Calculated properties

compound, functional, remark, energy penalty for substitutional occupancy by P relative to its most stable state there [eV], substitutional phosphorus–copper vacancy pair energy relative to the most stable phosphorus state there [eV], P interstitial(cy) energy relative to the P ground-state configuration there [eV]
diffusion of P through the fcc Cu lattice, r2SCAN, this method missed its lab check, 0.00, 0.89, 2.29